First-principles data

[r2SCAN+rVV10] FeGa3O6 in R3, rhombohedral (remark: doubtful: it includes the strain energy of another functional's geometry): alloy formation enthalpy from the R-3c parent compounds Fe2O3 and Ga2O3 = -73.90 meV/atom
[DFT (PBEsol)] Ge3Si in R3m, rhombohedral, P_Si defect, 1 in 7: lattice parameter a = 3.986 angstrom, c-axis length = 19.47 angstrom, average of the 4 shortest interatomic distances from the doping site = 2.431 angstrom, change in average atomic volume = 0.656 %
[MACE-MPA-0 (machine-learned potential)] CsRb5O2Br2 in I4/mmm: Debye temperature from elastic constants = 177.4 K
[PBE+D3(BJ)] SSeSn in P3m1, trigonal: electron effective mass m* = 0.32 m_0
[DFT (PBE)] CoIr in P4/mmm, tetragonal (remark: doubtful): magnetization M = 0.53 μB/atom
[DFT (PBEsol)] N5Sc4Y in I4/m, tetragonal: formation energy per atom = -2.02 eV/atom
[DFT (PBEsol)] CdSb2Sn (11-20) in R3m, rhombohedral, 4.7 Å film: E_vac − E_VBM = 4.86 eV
[DFT-LDA] LaMg2Ni in Cmcm, orthorhombic (remark: doubtful: it includes the strain energy of another functional's geometry): formation energy per atom = -0.23 eV/atom